Computed values

r2SCAN+rVV10 predicts that a (0 0 1)-oriented orthorhombic In4AsP3 surface [#38] (a half layer of In termination above 2 P, from the bulk band edges) has an ionization potential (IP) of 4.89 eV. r2SCAN+U predicts that a (1 0 0)-oriented monoclinic CuNiFe4O8 surface [#12] (a half layer of Fe2O2 termination above O, from the bulk band edges) has an ionization potential (IP) of 7.20 eV. r2SCAN+rVV10 predicts that a (1 0 0)-oriented orthorhombic MgHg2Se3 surface [#44] (MgHg2Se3 termination above MgHg2Se3, from the bulk band edges) has an ionization potential (IP) of 5.81 eV. r²SCAN predicts that a (01-12)-oriented rhombohedral SrZr4(AsO4)6 surface [#148] (As termination above O, from the bulk band edges) has an ionization potential (IP) of 7.62 eV. In experiments on ZnTe (phase not stated), the ionisation energy is 5.76 eV (photothreshold). HSE06 gives a (21-30)-oriented hexagonal ZnTe surface [#186] (ZnTe termination above ZnTe, from the bulk band edges) an ionization potential (IP) of 5.56 eV. HSE06 predicts that a (0 0 1)-oriented monoclinic MnSb2Te4 surface [#12] (Te termination above Sb, Te and Mn, from the bulk band edges) has an ionization potential (IP) of 4.94 eV. r2SCAN+rVV10 predicts that the (11-20) surface of Mg4CdTe5 [P3m1] (ending in Mg4CdTe5 over Mg4CdTe5, from the bulk band edges) has an ionization potential (IP) of 5.76 eV. HSE06 gives the (31-1) surface of BaSrCa2Te4 [P2/m] (ending in BaCaTe2 (out of BaSrCa2Te4) over BaSrCa2Te4, from the bulk band edges) an ionization potential (IP) of 4.70 eV. r²SCAN predicts that a (1 1 -1)-oriented monoclinic LiCaMgSiN3 surface [#12] (CaN termination above LiMg, from the bulk band edges) has an ionization potential (IP) of 3.19 eV. r2SCAN+rVV10 predicts that a (1 1 0)-oriented tetragonal Ag2CdSnTe4 surface [#121] (CdSnTe2 termination above Ag2Te2, from the bulk band edges) has an ionization potential (IP) of 5.16 eV. Experimentally, SiO2 (amorphous) has an ionisation energy of 9.4 eV. r²SCAN gives a (0 1 0)-oriented orthorhombic SiO2 surface [#72] (O termination above Si, from the bulk band edges) an ionization potential (IP) of 9.47 eV. r2SCAN+rVV10 gives a (0 1 1)-oriented orthorhombic AgAlTeSe surface [#24] (Se termination above Al, from the bulk band edges) an ionization potential (IP) of 5.82 eV. r²SCAN gives the (10-10) surface of BaGa4O7 [P63/m] (ending in BaGa2O4 over Ga4O6, from the bulk band edges) an ionization potential (IP) of 6.61 eV. r2SCAN+rVV10 gives a (0 1 1)-oriented monoclinic HgC4N3H5Cl2 surface [#11] (a half layer of Hg termination above H, from the bulk band edges) an ionization potential (IP) of 6.41 eV. r2SCAN+rVV10 predicts that the (100) surface of Y(NO3)3 [P21/c] (ending in O over O and N, from the bulk band edges) has an ionization potential (IP) of 8.61 eV. r2SCAN+U gives a (1 1 -1)-oriented monoclinic MnTaO4 surface [#13] (O termination above O, O and MnTa, from the bulk band edges) an ionization potential (IP) of 6.25 eV. HSE06 predicts that a (1 0 1)-oriented monoclinic Sb2S3 surface [#11] (S termination above Sb, from the bulk band edges) has an ionization potential (IP) of 5.39 eV. HSE06 gives a (1 0 0)-oriented monoclinic CuNiF4 surface [#14] (F termination above Cu, from the bulk band edges) an ionization potential (IP) of 8.36 eV. HSE06 predicts that a (1 1 0)-oriented tetragonal Ca4Sb2S surface [#122] (Ca (out of CaSb) termination above Ca, Sb (out of CaSb) and S, from the bulk band edges) has an ionization potential (IP) of 2.61 eV. HSE06 predicts that a (0001)-oriented trigonal Ca3As2 surface [#164] (Ca termination above As, from the bulk band edges) has an ionization potential (IP) of 3.01 eV. r2SCAN+rVV10 predicts that a (1 1 2)-oriented orthorhombic BaSnS3 surface [#62] (2 S termination above 2 S and Sn, from the bulk band edges) has an ionization potential (IP) of 5.54 eV. HSE06 gives the (110) surface of cubic K2PtBr6 [Fm-3m] (ending in 2 Br over K2PtBr2, from the bulk band edges) an ionization potential (IP) of 7.34 eV. r²SCAN predicts that a (1 1 0)-oriented orthorhombic Zn3Sn2O7 surface [#36] (O termination above Zn, from the bulk band edges) has an ionization potential (IP) of 7.60 eV. HSE06 gives a (0 0 1)-oriented monoclinic Ag2CdSiSe2S2 surface [#5] (a half layer of Cd termination above Se, from the bulk band edges) an ionization potential (IP) of 5.97 eV.